{"formula": "BaAgAsO₄", "sg": "P4̄2c", "case": "in the BaAgPO₄ lattice", "xc": "r2SCAN", "median energy of the optical transitions [eV]": 9.727}
{"formula": "HfFe₂B₂", "sg": "I4/mmm", "case": "(001) in-plane biaxial strain of -0.75%", "xc": "PBEsol", "strain normal to the (001) plane [%]": 0.568}
{"formula": "AuIn₂", "sg": "Pnma", "case": "(001) in-plane biaxial strain of -3%", "xc": "PBEsol", "density of states within about 0.4 eV of the Fermi level [states/eV per atom]": 0.360, "mean in-plane stress, positive in tension [GPa]": -2.503}
{"formula": "ScGa₃Al₂N₆", "sg": "C222", "xc": "RS-DDH", "theoretical band gap [eV]": 4.35}